First-principles data

RuCuSn (P4/nmm); LDA; N(E) within ~0.2 eV of E_F: 0.842 states/eV per atom
InGa₂N₂As (Imm2), -0.75% equibiaxial strain in (001); MS-PBEl; N(E) within ~0.2 eV of E_F: 0.150 states/eV per atom; strain energy: 0.604 meV atom⁻¹; mean biaxial stress (tension positive): -0.901 GPa
ZrRh2Pd (P4/mmm); LAK; N(E) within ~0.2 eV of E_F: 1.026 states/eV per atom; Fermi velocity averaged over the Fermi surface: 3.520 10⁵ m/s
CuAg4Sn (C2/m); AM05; N(E) within ~0.2 eV of E_F: 0.264 states/eV per atom
NbNiSi (I4/mmm), using the ZrNiSi cell parameters; HSEsol+SOC; N(E) within ~0.2 eV of E_F: 0.421 states/eV per atom
Au3Ge (Pm-3m); rSCAN; N(E) within ~0.2 eV of E_F: 0.282 states/eV per atom
HfTiSi (P4/nmm); AM05; N(E) within ~0.2 eV of E_F: 0.814 states/eV per atom
SbBPAs (Pmm2); r2SCAN; N(E) within ~0.2 eV of E_F: 0.180 states/eV per atom; Fermi velocity averaged over the Fermi surface: 8.696 10⁵ m/s; direction-averaged Drude plasma frequency: 4.351 eV; (ρλ)_avg over directions: 25.84 10⁻¹⁶ Ω m²
B2 CoGa (Pm3̄m); r²SCAN+rVV10; N(E) within ~0.2 eV of E_F: 0.609 states/eV per atom; Fermi velocity averaged over the Fermi surface: 2.533 10⁵ m/s
Lu₂ZrN₃ (P3̄m1), using the Y₂ZrN₃ cell parameters; mBEEF; N(E) within ~0.2 eV of E_F: 0.175 states/eV per atom
Na₂AgAuSe₂ (P6̄m2), using the Na₂AgAuTe₂ cell parameters; PBEsol; N(E) within ~0.2 eV of E_F: 0.053 states/eV per atom
HfReB2 (Amm2); WC; N(E) within ~0.2 eV of E_F: 0.435 states/eV per atom; Fermi velocity averaged over the Fermi surface: 4.335 10⁵ m/s
RuAu3 (Cmmm), on the lattice of RuRh3; r2SCAN; N(E) within ~0.2 eV of E_F: 0.748 states/eV per atom; Fermi velocity averaged over the Fermi surface: 4.092 10⁵ m/s; direction-averaged Drude plasma frequency: 6.215 eV; (ρλ)_avg over directions: 7.550 10⁻¹⁶ Ω m²
TiVGe₂Si₂ (C2), using the TiNbGe₂Si₂ cell parameters; r2SCAN; N(E) within ~0.2 eV of E_F: 0.396 states/eV per atom; direction-averaged Drude plasma frequency: 3.614 eV; (ρλ)_avg over directions: 20.10 10⁻¹⁶ Ω m²
HfNi₂Si₂ (I4/mmm), uniaxial [001] strain of +2%, laterally clamped; HSE06; N(E) within ~0.2 eV of E_F: 0.351 states/eV per atom; strain energy: 4.828 meV atom⁻¹; stress along the uniaxial loading direction (positive for tension): 5.517 GPa
Na3HgF6 (R3); vdW-DF-cx (remark: doubtful: the average over energy may be far from the value at the Fermi level itself, and can even change the other way); N(E) within ~0.2 eV of E_F: 1.021 states/eV per atom
ScPd2 (Fddd); r²SCAN+rVV10; N(E) within ~0.2 eV of E_F: 0.445 states/eV per atom
Sr₂ScAlO₆ (Fm3̄m); SCAN; N(E) within ~0.2 eV of E_F: 0.762 states/eV per atom
Ir₂CuZn (P4mm), +1.5% uniaxial deformation along [100]; HSE06; N(E) within ~0.2 eV of E_F: 0.477 states/eV per atom; Fermi velocity averaged over the Fermi surface: 4.893 10⁵ m/s; strain energy: 2.905 meV atom⁻¹; stress along the uniaxial loading direction (positive for tension): 4.366 GPa
Ti₂Zn₂NiCuAl₂ (P4̄m2); r2SCAN; N(E) within ~0.2 eV of E_F: 0.469 states/eV per atom
Sr₂NbO₄ (I4/mmm), +2% uniaxial deformation along [110]; vdW-DF-cx; N(E) within ~0.2 eV of E_F: 0.426 states/eV per atom; strain energy: 2.275 meV atom⁻¹; stress along the uniaxial loading direction (positive for tension): 2.554 GPa
Ba₂Cu (Amm2); MS-B86bl; N(E) within ~0.2 eV of E_F: 0.874 states/eV per atom; Fermi velocity averaged over the Fermi surface: 3.315 10⁵ m/s
Hf₂N (P3̄m1); BEEF-vdW; N(E) within ~0.2 eV of E_F: 0.776 states/eV per atom; Fermi velocity averaged over the Fermi surface: 3.028 10⁵ m/s; direction-averaged Drude plasma frequency: 4.048 eV; intraband plasma energy for polarisation parallel to the basal plane: 3.869 eV; c-axis Drude plasma frequency: 4.383 eV; (ρλ)_avg over directions: 11.23 10⁻¹⁶ Ω m²
Zr₂CoNi (P2₁/m), -1% equibiaxial strain in (001); optB88-vdW; N(E) within ~0.2 eV of E_F: 0.854 states/eV per atom